Simulation summary

compound & space group & theory & shear modulus (Hill average) [GPa] & Young's modulus (Hill average) [GPa] & elastic constant C11 [GPa] & elastic constant C12 [GPa] & elastic constant C13 [GPa] & elastic constant C33 [GPa] \\
\hline
ordered CdSe0.2Te0.8 & R3m & PET-OMat-S (machine-learned potential) & 13.52 & 36.05 & 57.77 & 26.88 & 23.21 & 62.33 \\